First-principles data

DFT (PBE) predicts that WZr2TaSi4 (space group Pmmm) has an electronic DOS in a window of about ±0.2 eV centered on the Fermi energy of 0.561 states/eV per atom. DFT-LDA gives Mg2Sc2AlGaO8 (space group Pm) (+1.6% uniaxial strain along [100]) a calculated direct band gap of 3.821 eV. r2SCAN meta-GGA gives GdV2Ge2 (space group I4/mmm) (on the lattice of GdMn2Ge2) an electronic DOS in a window of about ±0.2 eV centered on the Fermi energy of 0.508 states/eV per atom, a spin polarization near the Fermi level of 17.77 % and a highest spin magnetic moment among all atomic sites of 6.856 μ_B. rVV10 gives TaZrS4 (space group P-6m2) a volume of 21.5 Å³ per atom. DFT (PBE) gives CdHgTe2 (space group P4/mmm) an electronic DOS in a window of about ±0.4 eV centered on the Fermi energy of 0.418 states/eV per atom. HSEsol predicts that a sheet of SbVSe4 (+1.6% uniaxial strain in its plane, at right angles to a shortest lattice vector, other dimensions held) has a highest spin magnetic moment among all atomic sites of 1.675 μ_B. RPBE predicts that Ni4SiGe (space group P-6m2) has a volume of 11.8 Å³ per atom. DFT (PBEsol) predicts that ScZnAlC2 (space group P-4m2) (at 6 GPa) has a relative change in volume ΔV/V_0 of -4.262 %.